Computed values

At the r2SCAN+rVV10 level, TiMn5Ga3Sn [Cm] shows a growth of the moments for 1% more volume of 0.82 %.